Mn₂Ni₄InSb (R-3m), -0.5% biaxial strain in the (0001) plane | DFT (PBE) | strain normal to the (0001) plane: 0.371 %
TiSn₂S₆ (P-3m1), -1.2% biaxial strain in the (0001) plane | PBE+D3(BJ) | strain normal to the (0001) plane: 0.810 %
δ3-MoN, +2% biaxial strain in the (0001) plane | DFT (PBE) | strain normal to the (0001) plane: -1.213 %
Co2Al5 (P63/mmc), -3% biaxial strain in the (0001) plane | DFT (r2SCAN) | strain normal to the (0001) plane: 1.642 %